{"formula": "HgCdTe2", "sg": "I-42d", "xc": "r2SCAN+rVV10", "mean phonon frequency (Hg) [cm-1]": 58, "mean phonon frequency (Cd) [cm-1]": 94, "mean phonon frequency (Te) [cm-1]": 109}
{"formula": "Cr2O5", "sg": "Pmmn", "case": "at 600 K", "xc": "r2SCAN+U+rVV10", "median free path (heat carriers) [nm]": 5.6, "median speed (heat carriers) [km/s]": 3.0, "median lifetime (heat carriers) [ps]": 2.0}